Computed values

With HSE06 on r2SCAN geometries, we obtain for the recoil ejection of O from the surface of bare a-HfO2 (O sitting 2.20 Å below the top atom, 4-fold coordinated to substrate Hf, kicked straight out along the normal, lateral cell area 1.19 nm², 0 K) (remark: not checked against measurements; a learned potential made the glass) an energy cost of removing a neutral oxygen atom with all atomic positions fixed of 9.06 eV.